The vacancy-Mg pair (Vac_O–Mg_Hf) in monoclinic HfO2 was studied in r2SCAN, where its lowest obtained energy ΔE_min at 3.57 Å defect spacing and charge 0, measured from the closest-pair configuration equals 0.96 eV, its lowest obtained energy ΔE_min at 3.73 Å defect spacing and charge 0, measured from the closest-pair configuration equals 1.09 eV, its lowest obtained energy ΔE_min at 3.92 Å defect spacing and charge 0, measured from the closest-pair configuration equals 0.97 eV, its lowest obtained energy ΔE_min at 4.28 Å defect spacing and charge 0, measured from the closest-pair configuration equals 1.01 eV, its lowest obtained energy ΔE_min at 4.52 Å defect spacing and charge 0, measured from the closest-pair configuration equals 0.99 eV and its lowest obtained energy ΔE_min at 4.77 Å defect spacing and charge 0, measured from the closest-pair configuration equals 0.97 eV.
Within r2SCAN, N on As's site next to Zn on Ga's site in zinc-blende GaAs [F-43m] is found to have a lowest obtained energy ΔE_min at 4.7 Å defect spacing and charge -1, measured from the closest-pair configuration of 0.27 eV.
Within r2SCAN, the O-F pair (O_N–F_N) in GaN is found to have a lowest obtained energy ΔE_min at 4.5 Å defect spacing and charge +3, measured from the closest-pair configuration of -0.30 eV.
P on C's site next to Ti on Si's site in 4H-SiC [P63mc] was studied in r2SCAN, where its lowest obtained energy ΔE_min at 3.15 Å defect spacing and charge +1, measured from the closest-pair configuration equals 0.23 eV, its lowest obtained energy ΔE_min at 3.61 Å defect spacing and charge +1, measured from the closest-pair configuration equals 0.42 eV and its lowest obtained energy ΔE_min at 4.4 Å defect spacing and charge +1, measured from the closest-pair configuration equals 0.49 eV.